First-principles data

Crystal	Symmetry	System	Method	Remark	Result
Mg3ZrIr4	Im-3m	neutral Mg vacancy, 32-atom cell	mBEEF	doubtful: the average over energy may be far from the value at the Fermi level itself, and can even change the other way	DOS within ~0.4 eV of E_F 0.501 states/eV per atom
hexagonal Ti2NSb	P63/mmc, hexagonal	(11-20)-oriented surface, 8.0 Å slab	PBEsol	-	DOS within ~0.2 eV of E_F 0.660 states/eV per atom
rhombohedral PdNiCu2	R-3m, rhombohedral	(10-10)-oriented surface, 6.7 Å slab	HSE06	-	calculated bandgap energy 0.00 eV
trigonal Pd2Se3S	P-3m1, trigonal	-	HSE06+D3(BJ)	-	heat of formation -0.33 eV per atom
tetragonal CdAs2 (cadmium diarsenide)	I4122, tetragonal	manganese at the arsenic position, 1 in every 16 substituted	r²SCAN+rVV10	-	substitution energy E_sub 1.87 eV
Ag3TeSe4	Pmn21	(110) surface, 11.0 Å film	MACE-MPA-0 (machine-learned potential)	-	surface energy γ 0.10 J/m2
hexagonal Y4InSnC2	P-6m2, hexagonal	germanium at the indium position, 1 in every 4 substituted	PBEsol	-	DOS within ~0.4 eV of E_F 0.517 states/eV per atom
V2MoSi2	P4/mbm	-	vdW-DF	doubtful: it includes the strain energy of another functional's geometry	heat of formation -0.28 eV per atom
CdHgSSe	P3m1	(11-20) surface, 8.5 Å film	PBEsol	-	surface energy γ 0.24 J/m2
monoclinic CdC4N2H4Cl2	C2/m, monoclinic	tellurium at the chlorine position, 1 in every 4 substituted	DD-r²SCANH	doubtful	calculated largest E_g near the Fermi energy 2.959 eV
NaO2	Pa-3	(110) surface, 7.7 Å film	PBEsol	-	E_vac − E_CBM 3.18 eV
Hf8C3N2	C2/m	neutral Hf vacancy (next to 3 C and 1 N), 26-atom cell	PBEsol	-	DOS within ~0.4 eV of E_F 0.400 states/eV per atom
monoclinic Rb2Li4Br5Cl	C2, monoclinic	-	HSE06	-	average distance from Cl to its 2 nearest neighbors 2.449 Å; average distance from Br to its 2 nearest neighbors 2.578 Å
SbSe2	-	sheet	r2SCAN	-	E_vac − E_VBM 5.24 eV
monoclinic AuBS2	P21, monoclinic	-	PBEsol	doubtful	average ε_∞ 11.06; direction-averaged n(0) 3.325
tetragonal WPd8	I4/mmm, tetragonal	-	PBEsol	-	heat of formation -0.14 eV per atom